Calculations on the recoil ejection of HfCl from the surface of amorphous HfO2 with 6.7 OH per nm², then modified (OH replaced by Cl: 5.0 per nm²) (kick along the outward normal to the group HfCl as a whole, which has 3 Hf-O and 2 Hf-Cl bonds to the surface and whose Hf lies 2.36 Å below the highest atom, 1.19 nm² cell at 0 K) with r2SCAN+rVV10 on r2SCAN geometries (remark: not checked against measurements; a learned potential made the glass) yield a frozen-atom removal energy (to take neutral HfCl far away with every atom frozen) of 19.23 eV.
With r2SCAN meta-GGA, we obtain for the recoil ejection of Cl from the surface of HCl-treated Si(110) (starting termination of one H per top Si, uptake of 2.4 HCl per nm²) (primary knock-on atom Cl, 1.01 Å deeper than the outermost atom, 1 Cl–Si bond to the slab, directed along the normal toward vacuum, 1.25 nm² cell, 0 K) (remark: this method missed its lab check on differences between elements' cohesive energies) a frozen-atom removal energy (to take neutral Cl far away with every atom frozen) of 4.57 eV.
Calculations on the recoil ejection of S from the surface of initially bare Cu(110), then modified (added S: 11.2 per nm²) (kick along the outward normal to the S atom, which has 4 S-Cu bonds to the surface and is outermost, 0.72 nm² cell at 0 K) with PBEsol on r2SCAN geometries (remark: the same calculation in r2SCAN missed its lab check on differences between elements' cohesive energies) yield a frozen-atom removal energy (to take neutral S far away with every atom frozen) of 5.92 eV.